We ran r2SCAN+rVV10 on K2TbErTe4 [P2/m] and found that its electron density of states mass is 1.1 m_e, its effective density of conduction states at 300 K is 3e+19 per cm³, its distance to the next conduction band is 0.01 eV, its hole mass is 0.51 m_e, its hole density of states mass is 0.99 m_e and its effective density of valence states at 300 K is 2.5e+19 per cm³.

We ran r2SCAN+U on NaFe(SO4)F·2H2O [P21/m] and found that its electron density of states mass is 32 m_e, its effective density of conduction states at 300 K is 4.6e+21 per cm³, its distance to the next conduction band of its spin is 0.06 eV, its hole density of states mass is 34 m_e, its effective density of valence states at 300 K is 5e+21 per cm³ and its distance to the next valence band of its spin is 1.43 eV.

We ran r2SCAN meta-GGA on CsSmO2 [P63/mmc] and found that its electron density of states mass is 1.2 m_e, its effective density of conduction states at 300 K is 3.3e+19 per cm³, its distance to the next conduction band is 0.42 eV, its hole mass is 2.6 m_e, its hole density of states mass is 3.0 m_e and its effective density of valence states at 300 K is 1.3e+20 per cm³.

We ran r2SCAN meta-GGA on Tl3CuCd2F9 [C2/m] and found that its electron density of states mass is 3.0 m_e, its effective density of conduction states at 300 K is 1.3e+20 per cm³, its distance to the next conduction band of its spin is 2.12 eV, its distance to the conduction bottom of the other spin is 1.98 eV, its hole mass is 4.5 m_e and its hole density of states mass is 3.0 m_e.

We ran r2SCAN+U on MgZn4Co6O16 [Cm] and found that its electron density of states mass is 3.9 m_e, its effective density of conduction states at 300 K is 2e+20 per cm³, its distance to the next conduction band of its spin is 0.25 eV, its distance to the conduction bottom of the other spin is 0.90 eV, its hole mass is 11 m_e and its hole density of states mass is 14 m_e.

When Cs3GeF7 [P4/mbm] is calculated with r2SCAN meta-GGA, the electron density of states mass is 0.56 m_e, the effective density of conduction states at 300 K is 1.1e+19 per cm³, the distance to the next conduction band is 1.10 eV, the hole mass is 3.1 m_e, the hole density of states mass is 16 m_e and the effective density of valence states at 300 K is 1.6e+21 per cm³.

We ran r2SCAN+rVV10 on CsZn2Br5 [P21/m] and found that its electron density of states mass is 0.39 m_e, its effective density of conduction states at 300 K is 6.1e+18 per cm³, its distance to the next conduction band is 0.26 eV, its hole mass is 2.6 m_e, its hole density of states mass is 4.0 m_e and its effective density of valence states at 300 K is 2e+20 per cm³.

We ran r2SCAN+U on NaZr2VF11 [C2/m] and found that its electron density of states mass is 14 m_e, its effective density of conduction states at 300 K is 1.3e+21 per cm³, its distance to the next conduction band of its spin is 0.00 eV, its hole density of states mass is 27 m_e, its effective density of valence states at 300 K is 3.5e+21 per cm³ and its distance to the next valence band of its spin is 0.00 eV.

When C15H11NO3 [P-1] is calculated with r2SCAN+rVV10, the electron density of states mass is 8.5 m_e, the effective density of conduction states at 300 K is 6.2e+20 per cm³, the distance to the next conduction band is 0.01 eV, the hole mass is 3.2 m_e, the hole density of states mass is 5.3 m_e and the effective density of valence states at 300 K is 3.1e+20 per cm³.

When RbNaAgH3 [P21/m] is calculated with r2SCAN meta-GGA, the electron density of states mass is 2.7 m_e, the effective density of conduction states at 300 K is 1.1e+20 per cm³, the distance to the next conduction band is 0.79 eV, the hole mass is 1.4 m_e, the hole density of states mass is 3.8 m_e and the effective density of valence states at 300 K is 1.9e+20 per cm³.

We ran r2SCAN meta-GGA on La3SbO7 [Cmcm] and found that its electron density of states mass is 0.68 m_e, its effective density of conduction states at 300 K is 1.4e+19 per cm³, its distance to the next conduction band is 1.16 eV, its hole mass is 2.3 m_e, its hole density of states mass is 3.3 m_e and its effective density of valence states at 300 K is 1.5e+20 per cm³.

We ran r2SCAN meta-GGA on Li2La2O2TeSe [P4mm] and found that its electron density of states mass is 0.73 m_e, its effective density of conduction states at 300 K is 1.6e+19 per cm³, its distance to the next conduction band is 0.11 eV, its hole mass is 0.70 m_e, its hole density of states mass is 5.2 m_e and its effective density of valence states at 300 K is 3e+20 per cm³.

We ran r2SCAN+U on PbMn2SnO6 [R3] and found that its electron density of states mass is 1.8 m_e, its effective density of conduction states at 300 K is 5.9e+19 per cm³, its distance to the next conduction band of its spin is 0.91 eV, its distance to the conduction bottom of the other spin is 1.21 eV, its hole mass is 2.6 m_e and its hole density of states mass is 3.9 m_e.

We ran r2SCAN meta-GGA on Zr4O5N2 [I4cm] and found that its electron density of states mass is 0.85 m_e, its effective density of conduction states at 300 K is 2e+19 per cm³, its distance to the next conduction band is 0.39 eV, its hole mass is 1.9 m_e, its hole density of states mass is 4.0 m_e and its effective density of valence states at 300 K is 2e+20 per cm³.

We ran r2SCAN+rVV10 on Ba2OS [Cmc21] and found that its electron density of states mass is 0.55 m_e, its effective density of conduction states at 300 K is 1e+19 per cm³, its distance to the next conduction band is 1.10 eV, its hole mass is 4.1 m_e, its hole density of states mass is 6.5 m_e and its effective density of valence states at 300 K is 4.1e+20 per cm³.

We ran r2SCAN+rVV10 on CsAlP2Se2S5 [C2] and found that its electron density of states mass is 2.6 m_e, its effective density of conduction states at 300 K is 1e+20 per cm³, its distance to the next conduction band is 0.42 eV, its hole mass is 0.98 m_e, its hole density of states mass is 2.0 m_e and its effective density of valence states at 300 K is 7e+19 per cm³.